Simulation summary

Crystal, Space group, Case, Method, Remark, Result
AgCu, R-3m, "(11-20) surface, 5.5 Å film", r²SCAN, -, density of states within about 0.2 eV of the Fermi level 0.386 states/eV per atom
MgCd₃, -, "thin (0001)-oriented layer, ~10 Å thick, outermost Mg replaced by Sc", GGA-PBE, doubtful, density of states within about 0.2 eV of the Fermi level 0.656 states/eV per atom
RuCoSi2, P21, -, r²SCAN, -, density of states within about 0.2 eV of the Fermi level 0.071 states/eV per atom; spin polarisation near the Fermi level 40.29 %; largest spin moment on one atom 0.996 μB
gray antimony (Sb), -, "(101̄1) slab, 10.8-Å-thick slab", WC, doubtful, density of states within about 0.2 eV of the Fermi level 0.155 states/eV per atom
MoFeAl₆ (010) surface, C2/m, 9.1-Å-thick slab, DFT-LDA, doubtful, density of states within about 0.2 eV of the Fermi level 0.642 states/eV per atom
ScSe, -, "thin (110)-oriented layer, ~12 Å thick, outermost Se replaced by Te", DFT-LDA, -, density of states within about 0.2 eV of the Fermi level 0.612 states/eV per atom
ScCu₂N₂I (112̄0) surface, P6̄m2, 9.7-Å-thick slab, r²SCAN, -, density of states within about 0.2 eV of the Fermi level 0.620 states/eV per atom
Al, Fm-3m, "(001) surface, 12.1 Å film", GGA-PBE, -, density of states within about 0.2 eV of the Fermi level 0.417 states/eV per atom
PdIr (101̄1) surface, R3̄m, 4.7-Å-thick slab, GGA-PBEsol, -, density of states within about 0.2 eV of the Fermi level 1.418 states/eV per atom
WGeSi (100) surface, I4mm, 6.5-Å-thick slab, GGA-PBEsol, -, density of states within about 0.2 eV of the Fermi level 0.731 states/eV per atom
TiSi, Fm3̄m, -, GGA-PBE, -, density of states within about 0.2 eV of the Fermi level 0.304 states/eV per atom; mean Fermi velocity 3.405 10⁵ m/s
KNaAu2, P4/mmm, "(110) surface, 10.7 Å film", GGA-PBE, -, density of states within about 0.2 eV of the Fermi level 0.228 states/eV per atom